According to r2SCAN+rVV10, substitutional Os on the Mo site in freestanding 2H-MoSe2 monolayer (remark: a lower bound, as the guest's own compounds aren't counted; not checked against measurements) has a neutral defect formation energy under Mo-rich conditions, with μ_Os referenced to hcp Os of 2.95 eV and a neutral defect formation energy under Se-rich conditions, with μ_Os referenced to hcp Os of 0.90 eV. At the rev-vdW-DF2 level, Sb_Ga defect in a free-standing GaSe monolayer (remark: a lower bound, as the guest's own compounds aren't counted; not checked against measurements) shows a formation enthalpy of the neutral defect in the Ga-rich limit, with the Sb chemical potential set by solid Sb of 2.21 eV and a formation enthalpy of the neutral defect in the Se-rich limit, with the Sb chemical potential set by solid Sb of 1.15 eV.